Calculated properties

We ran PBEsol on BiGe$_2$SbTe$_5$ [Cm, #8] (remark: doubtful: the k-mesh, or the interpolation on it, may be too coarse) and found that its alloy formation enthalpy from the Cm parent compounds Ge$_2$Sb$_2$Te$_5$ and Ge$_2$Bi$_2$Te$_5$ is 1.772 meV per atom.